formula & case & functional & magnetic moment within the MoO's atomic spheres (at 95.3 fs) [μB] & magnetic moment within the MoO's atomic spheres (at 118.99 fs) [μB] & magnetic moment within the MoO's atomic spheres (at 144.76 fs) [μB] & magnetic moment within the MoO's atomic spheres (at 183.36 fs) [μB] & magnetic moment within the MoO's atomic spheres (at 220.67 fs) [μB] \\
\hline
monolayer of MoS2, then modified (S replaced by O: 2.9 per nm²) & recoil ejection of MoO from the surface, kick along the outward normal to the group MoO as a whole with ligands that it shared with its neighbours, which has 4 Mo-S, 1 Mo-O and 2 O-Mo bonds to the surface and whose Mo lies 1.66 Å below the highest atom, 1.40 nm² cell at 0 K, one trajectory after a recoil of 19.29 eV & r²SCAN molecular dynamics & 1.63 & 1.28 & 1.36 & 1.20 & 1.35 \\